{"compound": "TiAl₅", "space_group": "Cm", "method": "GAM", "ΔH_f [eV atom⁻¹]": -0.17}
{"compound": "Li₃SbSe₃S", "space_group": "Cm", "method": "HSE", "mean interatomic distance between sulfur and its 4 nearest neighbouring atoms [angstrom]": 2.419, "mean interatomic distance between selenium and its 4 nearest neighbouring atoms [angstrom]": 2.548}